At the GGA-PBEsol level, face-centered cubic palladium shows a longitudinal wave velocity of the polycrystalline aggregate of 4.750 km/s, a transverse sound velocity vt of the polycrystalline aggregate of 2.061 km/s and an elastic-constant Debye temperature TD of 284.0 K. Measurements on it find a longitudinal speed of sound of 4540 m/s (fcc, 293 K), a transverse speed of sound of 1900 m/s (fcc) and a Debye temperature of 275 K (fcc, calorimetric, approximate).